Crystal; Symmetry; Case; Theory; Result
SrIrZnSn; R3m, no. 160; -; MACE-MPA-0 (machine-learned potential); "GH 23.38 GPa; VRH-averaged elastic modulus E 61.68 GPa; C11 97.79 GPa; C12 48.01 GPa; C13 35.03 GPa; C33 83.70 GPa"
VAu₃; P4/nmm, no. 129; (100) facet, thickness t = 4.7 Å; DFT-PBEsol; surface energy γ 1.40 J m⁻²
NbCo; P6₃/mmc, no. 194; -; DFT (LDA); D(E) averaged from about 0.4 eV below to about 0.4 eV above EF 1.216 states/eV per atom
ZrAg₅; P4/mmm, no. 123; -; PET-MAD-S 1.6 (machine-learned potential); "C44 55.32 GPa; Poisson's ratio (Hill) 0.350; longitudinal acoustic velocity (polycrystalline average) 3.700 km/s; transverse elastic wave velocity in the polycrystal 1.778 km/s; elastic-constant Debye temperature TD 225.8 K"
NaPSe3; C2/m; -; DFT-r2SCAN; enthalpy of formation -0.53 eV per atom
β-molybdenum digermanide; I4/mmm, no. 139; Cd dopant on a Mo site, substitution level 1/9; DFT-r2SCAN; "unit cell dimension a 3.349 Å; cell length c 8.301 Å; mean distance between the dopant and its 10 nearest neighbours 2.823 Å; ΔV/V (per-atom volumes) 3.150 %"
ScPt2Zn; I-4m2; (100) surface, 5.7 Å film; DFT-r2SCAN; WF 4.42 eV
CoAl₃; Cmcm, no. 63; neutral Al-on-Co antisite, 24-atom simulation cell, Al-rich chemical potentials; PET-MAD-S 1.6 (machine-learned potential); defect formation enthalpy ΔHf 0.78 eV